hybrid DFT (HSE06) gives CdLaCsTe₃ (Cmcm) a calculated smallest direct band-gap energy Eg,dir of 2.45 eV. Boltzmann equation in PET-MAD, on a structure that the potential relaxed and DFT didn't predicts that SrZn2N2 (P-3m1) (temperature: 300) has an average phonon thermal conductivity at room temperature from Boltzmann transport with an ML potential of 9.25 W m-1 K-1, a phonon thermal conductivity in the direction of highest conductivity at room temperature from Boltzmann transport calculations with an ML potential of 9.67 W m-1 K-1, a phonon thermal conductivity κph in the direction where it is lowest, from the Boltzmann equation with an ML potential at room temperature of 9.04 W m-1 K-1, a MLIP-based Boltzmann-transport lattice thermal conductivity anisotropy (highest/lowest direction) at room temperature of 1.07, a κL,avg (300 K, isotopically pure, BTE, MLIP) of 9.51 W m-1 K-1 and a mean relative phonon linewidth at room temperature (BTE, machine-learning potential) of 2.9 %. DFT (r2SCAN) predicts that OsRe₂WHf₂ (P4/mmm) has a magnetic moment of 0.00 μB per atom. DFT (r2SCAN) gives spinel Rh₂MgO₄ (Fd3̄m) a mass per unit volume of 6.26 g/cm³, a formation energy with respect to competing phases of -8 meV per atom and an energy of cohesion of 4.92 eV atom⁻¹.